First-principles data

We ran r2SCAN+rVV10 on hexagonal BaBiLi (#194) and found that its mean phonon frequency (Li) is 281 cm-1, its mean phonon frequency (Ba) is 74 cm-1 and its mean phonon frequency (Bi) is 64 cm-1.
When Sr2CrOsO6 (R-3) is calculated with r2SCAN+U, the mean phonon frequency (Sr) is 133 cm-1, the mean phonon frequency (Cr) is 306 cm-1, the mean phonon frequency (Os) is 203 cm-1 and the mean phonon frequency (O) is 422 cm-1.
When Ga2O(PO4) (P-1) is calculated with DFT-r2SCAN, the mean phonon frequency (Ga) is 211 cm-1, the mean phonon frequency (P) is 649 cm-1 and the mean phonon frequency (O) is 523 cm-1.
We ran r2SCAN+U on monoclinic F₅MnSr (#15) and found that its mean phonon frequency (Sr) is 144 cm-1, its mean phonon frequency (Mn) is 310 cm-1 and its mean phonon frequency (F) is 268 cm-1.
We ran DFT-r2SCAN on monoclinic O₄TaY (#14) and found that its mean phonon frequency (Y) is 181 cm-1, its mean phonon frequency (Ta) is 178 cm-1 and its mean phonon frequency (O) is 446 cm-1.
When SnP2Se3S3 (R3) is calculated with r2SCAN+rVV10, the mean phonon frequency (Sn) is 125 cm-1, the mean phonon frequency (P) is 388 cm-1, the mean phonon frequency (Se) is 138 cm-1 and the mean phonon frequency (S) is 238 cm-1.
When tetragonal Hg₂P₄SiSn (#82) is calculated with DFT-r2SCAN, the mean phonon frequency (Hg) is 61 cm-1, the mean phonon frequency (Sn) is 134 cm-1, the mean phonon frequency (Si) is 340 cm-1 and the mean phonon frequency (P) is 291 cm-1.
We ran DFT-r2SCAN on trigonal F₆RhZn (#163) and found that its mean phonon frequency (Zn) is 175 cm-1, its mean phonon frequency (Rh) is 279 cm-1 and its mean phonon frequency (F) is 303 cm-1.
We ran DFT-r2SCAN on orthorhombic InS₄Sb (#74) and found that its mean phonon frequency (In) is 117 cm-1, its mean phonon frequency (Sb) is 147 cm-1 and its mean phonon frequency (S) is 239 cm-1.
We ran DFT-r2SCAN on YFe2Si2 (I4/mmm) and found that its mean phonon frequency (Y) is 156 cm-1, its mean phonon frequency (Fe) is 199 cm-1 and its mean phonon frequency (Si) is 322 cm-1.
When hexagonal perovskite RbMgH3 (P63/mmc) is calculated with DFT-r2SCAN, the mean phonon frequency (Rb) is 90 cm-1, the mean phonon frequency (Mg) is 240 cm-1 and the mean phonon frequency (H) is 855 cm-1.
We ran r2SCAN+rVV10 on rhombohedral I₂La₂Te (#166) and found that its mean phonon frequency is 93 cm-1, its Debye temperature of the mean phonon frequency is 178 K, its widest phonon gap is 11 cm-1, its zero point energy is 17.3 meV/atom and its isochoric specific heat at 298 K is 0.185 J/(g K).
When InAl3N4 (Cm) is calculated with DFT-r2SCAN, the mean phonon frequency (In) is 180 cm-1, the mean phonon frequency (Al) is 412 cm-1 and the mean phonon frequency (N) is 590 cm-1.
We ran r2SCAN+rVV10 on rhombohedral CdInSbSe (#160) and found that its mean phonon frequency (Cd) is 90 cm-1, its mean phonon frequency (In) is 122 cm-1, its mean phonon frequency (Sb) is 125 cm-1 and its mean phonon frequency (Se) is 135 cm-1.
We ran r2SCAN+rVV10 on NaCl-type BrNa and found that its mean phonon frequency (Na) is 149 cm-1 and its mean phonon frequency (Br) is 88 cm-1.
We ran DFT-r2SCAN on trigonal Ba₃Hf₂O₉Zr (#164) and found that its mean phonon frequency (Ba) is 100 cm-1, its mean phonon frequency (Hf) is 166 cm-1, its mean phonon frequency (Zr) is 236 cm-1 and its mean phonon frequency (O) is 371 cm-1.
We ran DFT-r2SCAN on cubic IrSn₂ (#225) and found that its mean phonon frequency (Ir) is 102 cm-1 and its mean phonon frequency (Sn) is 131 cm-1.
When EuI2 (Pbca) is calculated with r2SCAN+rVV10, the mean phonon frequency (Eu) is 74 cm-1 and the mean phonon frequency (I) is 73 cm-1.
When triclinic CuC₁₀N₄H₄S₄Cl₂ (#2) is calculated with r2SCAN+rVV10, the mean phonon frequency (Cu) is 163 cm-1, the mean phonon frequency (C) is 835 cm-1, the mean phonon frequency (N) is 703 cm-1, the mean phonon frequency (H) is 1676 cm-1, the mean phonon frequency (S) is 319 cm-1 and the mean phonon frequency (Cl) is 160 cm-1.
We ran r2SCAN+rVV10 on hexagonal AsSr (#189) and found that its mean phonon frequency (Sr) is 118 cm-1 and its mean phonon frequency (As) is 135 cm-1.
We ran r2SCAN+rVV10 on tetragonal AsSr₂ (#139) and found that its mean phonon frequency is 101 cm-1, its Debye temperature of the mean phonon frequency is 194 K, its widest phonon gap is 0 cm-1, its zero point energy is 18.8 meV/atom and its isochoric specific heat at 298 K is 0.293 J/(g K).
When rhombohedral BaCaO₈Ru₂ (#148) is calculated with DFT-r2SCAN, the mean phonon frequency (Ba) is 71 cm-1, the mean phonon frequency (Ca) is 204 cm-1, the mean phonon frequency (Ru) is 230 cm-1 and the mean phonon frequency (O) is 390 cm-1.
We ran r2SCAN+rVV10 on tetragonal AmKSe₄ (#125) and found that its mean phonon frequency (K) is 113 cm-1, its mean phonon frequency (Am) is 79 cm-1 and its mean phonon frequency (Se) is 131 cm-1.
We ran r2SCAN+rVV10 on orthorhombic BrNZr (#59) and found that its mean phonon frequency (Zr) is 213 cm-1, its mean phonon frequency (N) is 538 cm-1 and its mean phonon frequency (Br) is 110 cm-1.